DFT results

## low-density amorphous structure of InGaZnO₄ at 5.53 grams per cubic centimetre, Ga atom (neighbours O at 1.82, 1.85 and 1.87 Å; H at 1.60 Å; nearest metal Zn at 2.88 Å; 1.6 Å from the defect) at an O vacancy holding two H (charge +2; as one H on metal and a hydroxyl; the missing O was bonded to 1 In and 2 Ga; nearest metals Ga at 1.7 Å, In at 2.2 Å, Ga at 2.5 Å, Zn at 3.0 Å and Ga at 3.5 Å)
LAK on r2SCAN geometries results
remark: such values missed their lab check; a learned potential made the glass
quadrupole coupling C_Q of ⁷¹Ga: 13.7 MHz
field-gradient asymmetry η: 0.69

## amorphous In-Ga-Zn oxide (In:Ga:Zn = 1:1:4), Ga atom (with a share of the trapped electrons; neighbours O at 1.86, 1.89 and 1.90 Å; nearest metal Zn at 2.66 Å; 1.41 Å from the defect) at an O vacancy (charge 0; the missing O was bonded to 2 Ga and 1 Zn; nearest metals Ga at 1.4 Å, Ga at 1.6 Å, Zn at 1.7 Å, Ga at 3.1 Å and Ga at 3.5 Å)
r²SCAN results
remark: such values missed their lab check; a learned potential made the glass
quadrupole coupling C_Q of ⁷¹Ga: 10.8 MHz
field-gradient asymmetry η: 0.38

## amorphous multicomponent oxide with In, Ga and Zn cations in a mole ratio of 2:1:2, Ga atom (bonded to 4 O; 2.65 Å from the defect) at interstitial H (charge +1; as a hydroxyl; nearest metals Ga at 2.3 Å, Zn at 2.5 Å, In at 2.5 Å, Ga at 2.6 Å and Zn at 2.9 Å)
LAK on r2SCAN geometries results
remark: such values missed their lab check; a learned potential made the glass
quadrupole coupling C_Q of ⁷¹Ga: 17.8 MHz

## amorphous multicomponent oxide with In, Ga and Zn cations in a mole ratio of 1:3:2, Ga atom (bonded to 4 O; 3.32 Å from the defect) at interstitial H (charge -1; as a hydroxyl; nearest metals Ga at 2.3 Å, Zn at 2.6 Å, Ga at 2.7 Å, Zn at 2.9 Å and Zn at 3.3 Å)
LAK on r2SCAN geometries results
remark: such values missed their lab check; a learned potential made the glass; metals trap two of the electrons, and in HSE06 such forms are almost never as stable as charge +1
quadrupole coupling C_Q of ⁷¹Ga: 11.9 MHz

## amorphous In-Ga-Zn oxide (In:Ga:Zn = 1:2:1), Ga atom (bonded to 4 O; 3.51 Å from the defect) at an O vacancy (charge 0; the missing O was bonded to 1 In, 1 Ga and 1 Zn; nearest metals Ga at 1.6 Å, Zn at 1.8 Å, In at 2.0 Å, Zn at 3.4 Å and Ga at 3.5 Å)
r²SCAN results
remark: such values missed their lab check; a learned potential made the glass
quadrupole coupling C_Q of ⁷¹Ga: 7.2 MHz
field-gradient asymmetry η: 0.32

## amorphous InGaO_x (In/Ga = 1/2), Ga atom (bonded to 5 O at 1.80 to 2.17 Å), defect-free, quenched sample 1
LAK on r2SCAN geometries results
remark: such values missed their lab check; a learned potential made the glass
quadrupole coupling C_Q of ⁷¹Ga: -28.1 MHz

## amorphous Ga₂O₃ (a-Ga₂O₃), Ga atom (bonded to 5 O; 3.75 Å from the defect) at an O vacancy holding one H (charge +1; as H on metal; the missing O was bonded to 3 Ga; nearest metals Ga at 1.8 Å, Ga at 2.0 Å, Ga at 2.3 Å, Ga at 3.1 Å and Ga at 3.2 Å)
HSE06 on r2SCAN geometries results
remark: such values missed their lab check; a learned potential made the glass; the sign means little, as η is near 1
quadrupole coupling C_Q of ⁷¹Ga: 20.4 MHz

## amorphous multicomponent oxide with In, Ga and Zn cations in a mole ratio of 2:1:1, Ga atom (bonded to 4 O; 3.32 Å from the defect) at an O vacancy holding one H (charge -1; as H on metal; the missing O was bonded to 1 In, 1 Ga and 1 Zn; nearest metals In at 2.2 Å, In at 2.6 Å, Ga at 3.3 Å, Zn at 3.6 Å and Ga at 3.8 Å)
r²SCAN results
remark: such values missed their lab check; a learned potential made the glass; it may ionize in a larger cell; metals trap two of the electrons, and in HSE06 such forms are almost never as stable as charge +1; includes a lasting rearrangement of the glass
quadrupole coupling C_Q of ⁷¹Ga: -19.5 MHz
field-gradient asymmetry η: 0.34